Computed values

K₂SrNpS₄ [P2/m, No. 10]; r2SCAN+rVV10; absolute local spin moment on Np including SOC 2.79 μ_B; total spin magnetization with SOC 2.87 μB per formula unit